Computed values

| formula | space group | case | theory | result |
|---|---|---|---|---|
| rhombohedral TlCuC₂O₆ | #148 | - | LDA+U | average DOS within approximately ±0.2 eV of the Fermi level 0.390 states/eV per atom; spin polarization near the Fermi level -60.73 %; highest spin magnetic moment among all atomic sites 0.353 μ_B |
| trigonal InAgAsCl | #156 | (0001) plane strained biaxially by +2%, remaining dimensions unchanged | HSE06@PBE | computed Eg^dir 0.888 eV |